We ran r2SCAN+rVV10 on the reaction O(surface) + F2(g) → 2 F(surface) + 1/2 O2(g) on structurally rearranged, initially clean (001) face of monoclinic HfO2 with 2.8 oxygen atoms per square nanometer each replaced by 2 F (1.05 nm² cell) (remark: not checked against measurements) and found that its mean reaction energy (from zero up to this coverage) is -6.03 eV.
We ran rev-vdW-DF2//r2SCAN+rVV10 on the reaction F(g) → F(surface) on initially clean Si(100)-p(2×2) with buckled dimers after adsorption of 6.8 F atoms per nm² (1.18 nm² cell) (remark: r2SCAN+rVV10 missed its lab check on metals) and found that its mean reaction energy (from zero up to this coverage) is -5.77 eV.
When the reaction 1/2 I2(g) → I(surface) on I-covered Cu(111) at a coverage of 4.6 I atoms/nm², starting from the clean surface (0.66 nm² cell) is calculated with rev-vdW-DF2//r2SCAN+rVV10 (remark: r2SCAN+rVV10 missed its lab check), the mean reaction energy (from zero up to this coverage) is -1.73 eV and the mean reaction energy (from 1.5 per nm² up to this coverage) is -1.74 eV.